Computed values

[PBEsol on HSE06 geometries] monoclinic HfO2 in P21/c, In on Hf's site next to N on O's site, charge -1, spin 1/2, on the O site with 3 Hf at a mean 2.08 Å, about C1 symmetry, nucleus: Hf with 6 O at 2.04 to 2.23 Å and 1 N at 2.10 Å, 2.1 Å from the atom with the most spin (remark: this charge is never the stable one; the isotropic part lacks core polarization): isotropic component of the ¹⁷⁷Hf hyperfine tensor = -22.6 MHz, ¹⁷⁷Hf dipolar HFC A_dip (A∥ = A_iso + 2A_dip) = 0.90 MHz